Computed values

NaP (space group P4/mmm)
functional: DFT (PBEsol)
remark: without LO-TO splitting
highest Γ-point phonon frequency: 285 1/cm